Simulation summary

Crystal; Space group; Case; Functional; Remark; Result; lab value
manganese sulfide (MnS); Cmc21; [100] axis strained by +1.5%, remaining dimensions unchanged; GGA-PBEsol; -; "hole mass (harmonic mean over directions) 1.100 m_e; largest spin moment on one atom 3.811 μB; energy relative to the unstrained cell 0.732 meV/atom; uniaxial stress, positive in tension 1.213 GPa"; unstrained MnS (α, Fm-3m): ordered moment = 5 μB (for Mn, 4.2 K)
ordered In0.25Ga0.25Al0.5P; Cm; -; LDA; -; hole mass (harmonic mean over directions) 0.280 m_e; -
La2ScInO6; Fm-3m; -; GGA-PBE; doubtful; hole mass (harmonic mean over directions) 0.850 m_e; -
cubic perovskite PbHfO3; -; at 2 GPa; GGA-PBE; doubtful; hole mass (harmonic mean over directions) 1.614 m_e; -